Simulation summary

crystal  system  functional  remark  mean nearest-neighbor distance of Te [Å]  displacement of Te from the lattice site [Å]  mean nearest-neighbor distance of the replaced atom in the undoped host [Å]
3C-SiC:Te (F-43m, 1.56% of Si sites, [Te] = 7.6×10²⁰ cm⁻³)  periodic array of neutral dopants, at the undoped r2SCAN lattice, site symmetry -43m  r²SCAN  not checked against measurements  2.049  0.00  1.887